DFT results

bare Ru(0001), reaction HexSH → C6H13S* + H* (by S-H scission; HexSH = hexanethiol), 1.01 nm² cell by r2SCAN+rVV10 => S–H separation at the saddle point for the bond that breaks 1.43 Å, lower bound on the magnitude of the imaginary vibrational frequency at the transition state 85 1/cm